Computed values

crystal  symmetry  system  theory  remark  result
V<sub>2</sub>CrS<sub>6</sub>  P-1  point defect In<sub>Cr</sub>, 1/4 substitution  PET-OMat-S (machine-learned potential)  doubtful: it includes the strain energy of another functional's geometry  energy of substitution 1.94 eV
Rb2PdBr4Cl2  I4/mmm  -  TASK  -  CBM effective mass 0.84 m_e
Zr<sub>4</sub>N<sub>5</sub>(100) surface  I4/m  10.8 Å thick  hybrid DFT (HSE06)  -  density of states within about 0.2 eV of the Fermi energy 0.129 states/eV per atom
HfNiGe  Pnma  (010) surface, 3.8 Å film  DFT (r2SCAN)  -  γ<sub>surf</sub> 2.01 J/m²
Ta<sub>3</sub>W<sub>2</sub>Mo<sub>3</sub>  R-3m  point defect v<sub>Ta</sub><sup>0</sup>, 32-atom host supercell, chemical potentials taken from the elemental phases  MACE-MPA-0 (machine-learned potential)  -  defect formation energy 4.44 eV
L21 TiCu<sub>2</sub>Al  -  vanadium substitutional on Ti, 25% V doping  DFT-LDA  doubtful  net spin magnetization integrated over the cell 0.631 μB
LiSnAs  R-3m  (10-11) surface, 14.4 Å film  DFT (PBEsol)  -  CBM depth below vacuum 3.35 eV
La<sub>3</sub>NiSi<sub>3</sub>(010) surface  Imm2  10.8 Å thick  r2SCAN+rVV10  -  density of states within about 0.2 eV of the Fermi energy 0.936 states/eV per atom
GaBPAs  R3m  Zn substituting for Ga, under -1.2% of biaxial strain in the (0001) plane (on the ordered crystal's own axes), 1 in 7  hybrid DFT (HSE06)  doubtful: it includes the strain energy of another functional's geometry  energy of substitution 0.83 eV
BeGeSb2  I-42d  (110) surface, 4.1 Å film  HISS  doubtful: it includes the strain energy of another functional's geometry  γ<sub>surf</sub> 0.67 J/m²
Ba2SrCa  F-43m  -  hybrid DFT (HSE06)  -  density of states within about 0.4 eV of the Fermi energy 1.215 states/eV per atom
Mg<sub>2</sub>Pt  I4/mcm  -  DFT (r2SCAN)  -  density of states within about 0.4 eV of the Fermi energy 0.291 states/eV per atom
Ba<sub>2</sub>IrRh<sub>3</sub>Ga<sub>10</sub>  Cm  -  PBEsol+DMFT  -  calculated band-gap energy 0.00 eV
FeAl  Pm-3m  Ta substituting for Fe, 1 in 16  MGGAC  doubtful  density of states within about 0.4 eV of the Fermi energy 0.518 states/eV per atom; spin polarisation in the vicinity of the Fermi level -45.82 %; net spin magnetization integrated over the cell 20 μB; max. atomic spin moment m<sub>s</sub> 2.342 μB
AlGa<sub>5</sub>N<sub>5</sub>P  P1  -  B1WC  -  calculated band-gap energy 2.41 eV
K<sub>2</sub>LiBO<sub>3</sub>  C2  point defect H<sub>i</sub><sup>0</sup>, periodic cell with 28 atoms  DFT (PBEsol)  -  net spin magnetization integrated over the cell 0.998 μB; max. atomic spin moment m<sub>s</sub> 0.082 μB